Computed values

crystal	system	theory	remark	atom-to-atom standard deviation σ of the Hf 4f chemical shift (initial state) [eV]
HfO2 on Ge(001)	mean line of the regular Hf atoms inside the amorphous HfO2 in a stack	PBEsol on HSE06 geometries	one small model of the interface; the frozen core made Hf's shifts 21% too large in test molecules	0.28
film of HfO₂ on SiO₂-covered Si(110)	mean line of the regular Hf atoms inside the amorphous HfO2 in a stack	PBEsol on HSE06 geometries	one small model of the interface; the frozen core made Hf's shifts 21% too large in test molecules	0.22